Calculated properties

At the MS1 level, HfV₃Cd₂C₂ in P3m1 shows a calculated E_gap of 0.00 eV.
According to DFT-r2SCAN, Ru2PO5 in I41/amd (on the lattice of Fe2PO5) has a calculated E_gap of 0.00 eV.